1. Rb2ZrCl2F4 (C2/m): r2SCAN meta-GGA zz component of the Rb electric-field-gradient tensor in its principal axis system 2.79 ×10²¹ V/m², asymmetry parameter of the electric field gradient at Rb 0.66, magnitude of C_Q(Rb) 9.02 MHz, highest-frequency Rb NQR line 4.83 MHz, zz component of the Zr electric-field-gradient tensor in its principal axis system 17.6 ×10²¹ V/m², asymmetry parameter of the electric field gradient at Zr 0.35
2. KFe(SO5)(SO4) (P21/m): r2SCAN+U zz component of the K electric-field-gradient tensor in its principal axis system -1.41 ×10²¹ V/m², asymmetry parameter of the electric field gradient at K 0.79, magnitude of C_Q(K) 2.06 MHz, highest-frequency K NQR line 1.13 MHz, zz component of the Fe electric-field-gradient tensor in its principal axis system -8.67 ×10²¹ V/m², asymmetry parameter of the electric field gradient at Fe 0.82
3. YScB4 (Immm): r2SCAN meta-GGA zz component of the B electric-field-gradient tensor in its principal axis system 0.51 ×10²¹ V/m², asymmetry parameter of the electric field gradient at B 0.16, magnitude of C_Q(B) 0.496 MHz, highest-frequency B NQR line 0.249 MHz
4. LiPF6 (lithium hexafluorophosphate) (R-3): r2SCAN meta-GGA zz component of the F electric-field-gradient tensor in its principal axis system 20.0 ×10²¹ V/m², asymmetry parameter of the electric field gradient at F 0.05
5. RbCd2F6 (P-31m): r2SCAN meta-GGA zz component of the F electric-field-gradient tensor in its principal axis system 11.3 ×10²¹ V/m², asymmetry parameter of the electric field gradient at F 0.52
6. Fe2SbAs3 (Pm): r2SCAN meta-GGA zz component of the Sb electric-field-gradient tensor in its principal axis system -27.9 ×10²¹ V/m², asymmetry parameter of the electric field gradient at Sb 0.25, magnitude of C_Q(Sb) 366 MHz, highest-frequency Sb NQR line 109 MHz
7. OsCl2F2 (Cmmm): r2SCAN+rVV10 zz component of the Cl electric-field-gradient tensor in its principal axis system -16.8 ×10²¹ V/m², asymmetry parameter of the electric field gradient at Cl 0.67, magnitude of C_Q(Cl) 33.2 MHz, highest-frequency Cl NQR line 17.8 MHz, zz component of the F electric-field-gradient tensor in its principal axis system 11.8 ×10²¹ V/m², asymmetry parameter of the electric field gradient at F 0.05
8. Sr2NiAsN (P4/mmm): r2SCAN meta-GGA zz component of the Sr electric-field-gradient tensor in its principal axis system 7.91 ×10²¹ V/m², asymmetry parameter of the electric field gradient at Sr 0.53, magnitude of C_Q(Sr) 58.3 MHz, highest-frequency Sr NQR line 9.50 MHz, zz component of the Ni electric-field-gradient tensor in its principal axis system -2.39 ×10²¹ V/m², asymmetry parameter of the electric field gradient at Ni 0.00
9. CuTaNbTe4 (Pm): r2SCAN meta-GGA zz component of the Cu electric-field-gradient tensor in its principal axis system -1.39 ×10²¹ V/m², asymmetry parameter of the electric field gradient at Cu 0.14, magnitude of C_Q(Cu) 7.41 MHz, highest-frequency Cu NQR line 3.72 MHz, zz component of the Ta electric-field-gradient tensor in its principal axis system 7.79 ×10²¹ V/m², asymmetry parameter of the electric field gradient at Ta 0.55
10. RbMgScCl6 (P-31c): r2SCAN+rVV10 zz component of the Cl electric-field-gradient tensor in its principal axis system -4.94 ×10²¹ V/m², asymmetry parameter of the electric field gradient at Cl 0.58, magnitude of C_Q(Cl) 9.77 MHz, highest-frequency Cl NQR line 5.15 MHz
11. CaHf3Zr2N6 (C2/m): r2SCAN meta-GGA zz component of the Ca electric-field-gradient tensor in its principal axis system -1.10 ×10²¹ V/m², asymmetry parameter of the electric field gradient at Ca 0.27, magnitude of C_Q(Ca) 1.09 MHz, highest-frequency Ca NQR line 0.231 MHz, zz component of the Zr electric-field-gradient tensor in its principal axis system -1.40 ×10²¹ V/m², asymmetry parameter of the electric field gradient at Zr 0.25
12. AgZnNi2F8 (C2/m): r2SCAN+U zz component of the Ni electric-field-gradient tensor in its principal axis system -3.29 ×10²¹ V/m², asymmetry parameter of the electric field gradient at Ni 0.01, magnitude of C_Q(Ni) 12.9 MHz, highest-frequency Ni NQR line 6.44 MHz
13. Mg2TaMoO6 (P21/m): r2SCAN+U zz component of the Ta electric-field-gradient tensor in its principal axis system 37.6 ×10²¹ V/m², asymmetry parameter of the electric field gradient at Ta 0.20, magnitude of C_Q(Ta) 2880 MHz, highest-frequency Ta NQR line 615 MHz, zz component of the Mo electric-field-gradient tensor in its principal axis system -6.27 ×10²¹ V/m², asymmetry parameter of the electric field gradient at Mo 0.58
14. BaRhIn5 (P4/mmm): r2SCAN meta-GGA zz component of the Ba electric-field-gradient tensor in its principal axis system 2.01 ×10²¹ V/m², asymmetry parameter of the electric field gradient at Ba 0.00, magnitude of C_Q(Ba) 11.5 MHz, highest-frequency Ba NQR line 5.75 MHz, zz component of the Rh electric-field-gradient tensor in its principal axis system -2.13 ×10²¹ V/m², asymmetry parameter of the electric field gradient at Rh 0.00
15. BaAl4O7 (C2/c): r2SCAN meta-GGA zz component of the Ba electric-field-gradient tensor in its principal axis system 12.5 ×10²¹ V/m², asymmetry parameter of the electric field gradient at Ba 0.15, magnitude of C_Q(Ba) 71.6 MHz, highest-frequency Ba NQR line 35.9 MHz
16. VSe (P63/mmc): r2SCAN meta-GGA zz component of the V electric-field-gradient tensor in its principal axis system -1.09 ×10²¹ V/m², asymmetry parameter of the electric field gradient at V 0.16, magnitude of C_Q(V) 1.37 MHz, highest-frequency V NQR line 0.293 MHz, zz component of the Se electric-field-gradient tensor in its principal axis system 2.31 ×10²¹ V/m², asymmetry parameter of the electric field gradient at Se 0.57
17. Mg14SnBi (Amm2): r2SCAN meta-GGA zz component of the Sn electric-field-gradient tensor in its principal axis system 12.8 ×10²¹ V/m², asymmetry parameter of the electric field gradient at Sn 0.20, zz component of the Bi electric-field-gradient tensor in its principal axis system 21.4 ×10²¹ V/m², asymmetry parameter of the electric field gradient at Bi 0.41, magnitude of C_Q(Bi) 218 MHz, highest-frequency Bi NQR line 35.9 MHz
18. RbCd(SO4)2 (P-3): r2SCAN meta-GGA zz component of the Rb electric-field-gradient tensor in its principal axis system 4.06 ×10²¹ V/m², asymmetry parameter of the electric field gradient at Rb 0.00, magnitude of C_Q(Rb) 13.1 MHz, highest-frequency Rb NQR line 6.56 MHz, zz component of the Cd electric-field-gradient tensor in its principal axis system -3.18 ×10²¹ V/m², asymmetry parameter of the electric field gradient at Cd 0.00
19. Li3Cr2TiSe6 (C2/m): r2SCAN meta-GGA zz component of the Cr electric-field-gradient tensor in its principal axis system 0.76 ×10²¹ V/m², asymmetry parameter of the electric field gradient at Cr 0.72, magnitude of C_Q(Cr) 2.74 MHz, highest-frequency Cr NQR line 1.48 MHz, zz component of the Ti electric-field-gradient tensor in its principal axis system 6.64 ×10²¹ V/m², asymmetry parameter of the electric field gradient at Ti 0.01
20. Y2Sc2Sn2C (I4/mmm): r2SCAN meta-GGA zz component of the Sn electric-field-gradient tensor in its principal axis system -1.38 ×10²¹ V/m², asymmetry parameter of the electric field gradient at Sn 0.00, zz component of the C electric-field-gradient tensor in its principal axis system 0.70 ×10²¹ V/m², asymmetry parameter of the electric field gradient at C 0.00
21. CaAg2Ge2 (I4/mmm): r2SCAN meta-GGA zz component of the Ca electric-field-gradient tensor in its principal axis system 0.83 ×10²¹ V/m², asymmetry parameter of the electric field gradient at Ca 0.00, magnitude of C_Q(Ca) 0.816 MHz, highest-frequency Ca NQR line 0.175 MHz, zz component of the Ag electric-field-gradient tensor in its principal axis system -1.24 ×10²¹ V/m², asymmetry parameter of the electric field gradient at Ag 0.00
22. BaCaMgTe3 (Cmcm): r2SCAN+rVV10 zz component of the Ba electric-field-gradient tensor in its principal axis system -3.84 ×10²¹ V/m², asymmetry parameter of the electric field gradient at Ba 0.34, magnitude of C_Q(Ba) 21.9 MHz, highest-frequency Ba NQR line 11.2 MHz, zz component of the Ca electric-field-gradient tensor in its principal axis system 0.157 ×10²¹ V/m², asymmetry parameter of the electric field gradient at Ca 0.73
23. ZrCu4Ge2 (P42/mnm): r2SCAN meta-GGA zz component of the Zr electric-field-gradient tensor in its principal axis system 2.07 ×10²¹ V/m², asymmetry parameter of the electric field gradient at Zr 0.27, magnitude of C_Q(Zr) 8.81 MHz, highest-frequency Zr NQR line 2.60 MHz, zz component of the Cu electric-field-gradient tensor in its principal axis system -0.92 ×10²¹ V/m², asymmetry parameter of the electric field gradient at Cu 0.92
24. GaAl2Sb3 (Cc): r2SCAN+rVV10 zz component of the Ga electric-field-gradient tensor in its principal axis system -0.17 ×10²¹ V/m², asymmetry parameter of the electric field gradient at Ga 0.64, magnitude of C_Q(Ga) 0.703 MHz, highest-frequency Ga NQR line 0.374 MHz